DFT results

With DFT (LDA), we obtain for tetragonal LiAgSnN2 [#115] a VRH shear modulus G of 45.53 GPa, a Young's modulus (Voigt–Reuss–Hill average) of 119.5 GPa, an elastic stiffness constant C11 of 200.0 GPa, an elastic stiffness constant C12 of 94.50 GPa, an elastic stiffness constant C13 of 64.21 GPa and an elastic stiffness constant C33 of 138.8 GPa.

Calculations on tetragonal Nb2WAl [#123] with PET-MAD-S 1.6 (machine-learned potential) yield a VRH shear modulus G of 68.29 GPa, a Young's modulus (Voigt–Reuss–Hill average) of 179.7 GPa, an elastic stiffness constant C11 of 252.5 GPa, an elastic stiffness constant C12 of 117.3 GPa, an elastic stiffness constant C13 of 127.2 GPa and an elastic stiffness constant C33 of 218.1 GPa.

Calculations on Cs3In3P2 [R-3m] with SevenNet-0 (machine-learned potential) (remark: doubtful: it relaxed to a cell whose proportions differ from the given one's by over 8%) yield a VRH shear modulus G of 3.52 GPa, a Young's modulus (Voigt–Reuss–Hill average) of 9.83 GPa, an elastic stiffness constant C11 of 20.44 GPa, an elastic stiffness constant C12 of 13.60 GPa, an elastic stiffness constant C13 of 12.15 GPa and an elastic stiffness constant C33 of 24.11 GPa.

Calculations on hexagonal InSeBr [#186] with rev-vdW-DF2 (remark: doubtful: the cell is unstable against strain in DFT) yield a VRH shear modulus G of 8.59 GPa, a Young's modulus (Voigt–Reuss–Hill average) of 23.01 GPa, an elastic stiffness constant C11 of 54.57 GPa, an elastic stiffness constant C12 of 36.67 GPa, an elastic stiffness constant C13 of 10.15 GPa and an elastic stiffness constant C33 of 24.15 GPa.

With PET-OMat-S (machine-learned potential), we obtain for rhombohedral Ba4Pd4Li3CuZn4 [#160] a VRH shear modulus G of 13.09 GPa, a Young's modulus (Voigt–Reuss–Hill average) of 35.03 GPa, an elastic stiffness constant C11 of 69.64 GPa, an elastic stiffness constant C12 of 37.65 GPa, an elastic stiffness constant C13 of 17.47 GPa and an elastic stiffness constant C33 of 51.09 GPa.

Calculations on orthorhombic CoFe3PdNi3 [#44] with SevenNet-l3i5 (machine-learned potential) yield a VRH shear modulus G of 54.23 GPa, a Young's modulus (Voigt–Reuss–Hill average) of 147.2 GPa, a Poisson's ratio (Voigt–Reuss–Hill average) of 0.357, a longitudinal sound velocity vl (polycrystalline) of 5.259 km s⁻¹, a transverse sound velocity vt of the polycrystalline aggregate of 2.477 km s⁻¹ and a Debye characteristic temperature from elastic data of 363.0 K.

Calculations on tetragonal PdCoFe4 [#123] with EAM (force field) (remark: doubtful: it relaxed to a cell whose proportions differ from the given one's by over 8%) yield a VRH shear modulus G of 68.69 GPa, a Young's modulus (Voigt–Reuss–Hill average) of 183.2 GPa, a Poisson's ratio (Voigt–Reuss–Hill average) of 0.334, a longitudinal sound velocity vl (polycrystalline) of 5.530 km s⁻¹, a transverse sound velocity vt of the polycrystalline aggregate of 2.763 km s⁻¹ and a Debye characteristic temperature from elastic data of 403.6 K.

Calculations on tetragonal RhPd8 [#139] with PET-OMAD-S (machine-learned potential) yield a VRH shear modulus G of 48.27 GPa, a Young's modulus (Voigt–Reuss–Hill average) of 134.4 GPa, an elastic stiffness constant C11 of 291.7 GPa, an elastic stiffness constant C12 of 141.1 GPa, an elastic stiffness constant C13 of 192.4 GPa and an elastic stiffness constant C33 of 239.8 GPa.